Calculated properties

When cassiterite (O2Sn) (+1% equibiaxial strain in (001)) is calculated with PBE0@PBE, the calculated smallest direct gap is 3.441 eV. In experiments on O2Sn (P42/mnm), the band gap is 3.7 eV (n-type).
We ran rVV10 on otavite (CdCO3) (R-3c) (+4.5% biaxial strain in the (0001) plane) and found that its mean electron effective mass is 0.49 m_e.
We ran DFT-PBE on CCo2OSr (Fmmm) and found that its density is 4.898 g/cm³, its mean distance to the nearest neighbour is 2.028 Å, its lattice constant a is 8.339 Å, its lattice constant b is 8.632 Å, its lattice constant c is 8.798 Å and its mean distance from the Sr site to its 16 nearest neighbours is 3.144 Å.
We ran DFT-r2SCAN on Ag3Al (Fm-3m) and found that its volume is 17 Å³/atom.
When ordered Hf0.5Ti0.5RuO4 (P4mm) is calculated with optB88-vdW (remark: doubtful), the hole mass (harmonic mean over directions) is 2.740 m_e.
We ran PET-OMAD-S (machine-learned potential) on AlInSe3 (P63/mmc) and found that its volume is 24 Å³/atom.
When AlGa3In2Sb6 (P3m1) is calculated with DFT-PBEsol (remark: doubtful: it includes the strain energy of another functional's geometry), the formation energy is -0.1 eV/atom.
We ran DFT-PBE on HfTe2 (P-3m1) and found that its volume is 33 Å³/atom.